[PET-OMat-S (machine-learned potential)] Ru2Sc3Zn (P4/mmm): elastic constant C44 = 44.59 GPa, Poisson's ratio (Hill average) = 0.304, longitudinal speed of sound in a polycrystal = 5.061 km/s, transverse speed of sound in a polycrystal = 2.685 km/s, elastic Debye temperature = 344.2 K